First-principles data

[GGA-PBEsol] Hf3Zr3PtSb2 in P-62m: volume = 21.0 Å³/atom